Simulation summary

polar orthorhombic (Pca21) ZrO2 with Sr on 6.25% of the cation sites and Ta on 12.5% of the cation sites, stress-free, one quasi-random Zr26Ta4Sr2O64 cell, single domain, axis 1 the long one and 3 along the polarization as counted from fluorite | DFT-r2SCAN (remark: not checked against measurements) | piezoelectric strain constant d33 -0.8 pm/V | piezoelectric strain constant d31 -8.7 pm/V | piezoelectric strain constant d32 -3.7 pm/V | piezoelectric strain constant d15 -4.6 pm/V | piezoelectric strain constant d24 12.8 pm/V | effective piezoelectric coefficient d33,f of a clamped film along c -3.97 pm/V
wurtzite GaN with 4.17% Be and 4.17% Zr on the cation sublattice, 0 GPa, Ga44Be2Zr2N48 quasirandom supercell, single configuration, one polar domain | DFT (LDA) (remark: the same calculation in r2SCAN+rVV10 missed its lab check) | piezoelectric strain constant d33 3.3 pm/V | piezoelectric strain constant d31 -1.7 pm/V | piezoelectric strain constant d15 -3.4 pm/V | effective piezoelectric coefficient d33,f of a clamped film along c 2.37 pm/V
wurtzite Zn0.67Mg0.33O with silicon substituted on 4.17% of cation sites and a compensating cation-vacancy concentration of 4.17% of cation sites, 0 GPa, Zn28Mg16Si2O48 quasirandom supercell, single configuration, one polar domain | r2SCAN+rVV10 (remark: this method missed its lab check) | piezoelectric strain constant d33 17.9 pm/V | piezoelectric strain constant d31 -7.4 pm/V | piezoelectric strain constant d15 -10.8 pm/V | effective piezoelectric coefficient d33,f of a clamped film along c 9.40 pm/V
polar o-ZrO2 with 18.8% of the cations replaced by Ho and 4.69% of the O sites left vacant as compensation, no applied stress, random alloy modelled by one Zr26Ho6O61 SQS, single-domain, axis convention: 1 the longest axis, 3 parallel to P on the fluorite-referenced branch | DFT-PBEsol (remark: not checked against measurements; the polar phase is strongly distorted; a more distorted form of the stress-free polar phase is lower) | piezoelectric strain constant d33 -0.7 pm/V | piezoelectric strain constant d31 5.0 pm/V | piezoelectric strain constant d32 -1.6 pm/V | piezoelectric strain constant d15 5.6 pm/V | piezoelectric strain constant d24 15.3 pm/V | effective piezoelectric coefficient d33,f of a clamped film along c -0.03 pm/V